Calculations on SiH3N(CH3)2* dissociation to SiH2N(CH3)2* and H* on the Ni/Si-terminated NiSi(111) surface at a preadsorbed Ni coverage of 7.8 nm⁻² (1.16 nm² cell) with harmonic transition-state theory on optB88-vdW//rev-vdW-DF2 (remark: the same calculation in rev-vdW-DF2 missed its lab check on clean surfaces' barriers; may be too fast, as any rise to the separated fragments isn't counted) yield a log10 of the fraction of gas-phase collisions with the surface that lead to reaction at 300 °C of 0.0.
Calculations on the reaction Ru(CH3)Cp(CO)2* → RuCp(CO)2* + CH3* on Ru(0001) precovered with 10.1 O per nm² (1.59 nm² cell) with harmonic transition-state theory on RPBE//rev-vdW-DF2 (remark: any barrier to entering the layer is left out; may be too fast, as any rise to the separated fragments isn't counted) yield a log10(reaction probability per collision from the gas) at 300 °C, site blocking by the layer ignored of -20.4.
With harmonic transition-state theory on optB88-vdW//rev-vdW-DF2, we obtain for the reaction Rh(EtCp)(cod)* → Rh(cod)* + (EtCp)* on Rh(111) precovered with 10.2 H per nm² (1.57 nm² cell, cod: 1,5-cyclooctadiene) (remark: the same calculation in rev-vdW-DF2 missed its lab check on clean surfaces' barriers; the path may rise further; any barrier to entering the layer is left out; only an estimate, as no saddle converged; may be too fast, as any rise to the separated fragments isn't counted) a log10(reaction probability per collision from the gas) at 300 °C, site blocking by the layer ignored of 0.0.
With harmonic transition-state theory on RPBE//rev-vdW-DF2, we obtain for the reaction Mo(CH2CHCH2)Cp(CO)2* → Mo(cyclo[CCHCHCHCH])(CH2CHCH2)(CO)2* + H* on Mo(321) precovered with 6.6 CO per nm² (1.67 nm² cell) (remark: the barrier may be far too high, as the path may not begin at the reactant's lowest pose; the barrier may be too low, as DFT didn't follow the whole path; any barrier to entering the layer is left out; may be too fast, as any rise to the separated fragments isn't counted) a log10(reaction probability per collision from the gas) at 300 °C, site blocking by the layer ignored of -13.8.